First-principles data

the reaction SiH2Cl2* → SiH2Cl* + Cl* on Ni/Si-terminated NiSi(111) precovered with 1.9 (Cp) per nm², 1.54 nm² cell by rev-vdW-DF2 (remark: this method missed its lab check on clean surfaces' barriers; getting through the layer probably has a higher barrier; only an estimate, as no saddle converged; the clean surface's cell may differ in width; the clean surface's value is doubtful; it binds differently on the clean surface) -> coverage-induced shift of the transition-state energy from its clean-surface value, both relative to the gas phase -0.34 eV
h-BN, C-for-N substitution complexed with an O-for-N substitution (C_{N}–O_{N}), at the measured lattice, charge +1, spin 1/2, about Cs symmetry, nucleus: B with 1 N at 1.40 Å, 1 C at 1.49 Å and 1 O at 1.49 Å, 1.49 Å from the atom with the most spin by HSE06 hybrid DFT -> boron-11 quadrupole coupling constant (QCC) -3.96 MHz, η 0.81, atomic spin population (Voronoi partitioning) 0.060 electrons, spin-up minus spin-down s occupation in the atom's PAW sphere -0.003 electrons, integrated p spin density inside the atomic PAW sphere 0.018 electrons
gas-phase dissociative ionization e⁻ + CoH(cod) → Co(cod)⁺ + H + 2 e⁻, cod: 1,5-cyclooctadiene by ωB97M-V//ωB97X-D3(BJ) (remark: not checked against measurements; the double hybrid and the other functionals disagree; a ground state's spin is unsure) -> thermochemical threshold at 0 K 7.93 eV
Si(100)-(2×1):H with one H bonded to each Si of every dimer, band of the skeletal bend at Si bonded to C, two O and Si (mixed with the Si-Si stretch of Si bonded to C, two O and Si; the highest in wavenumber of 3 such; one mode per cell) at the reacting site after the step Si-H* + SiPh(OMe)3 → Si-SiPh(OMe)2* + MeOH, cell area 1.2 nm² by DFT (PBEsol) (remark: not checked against measurements; the product may have lower forms) -> infrared intensity per cell for polarization perpendicular to the surface 48 km/mol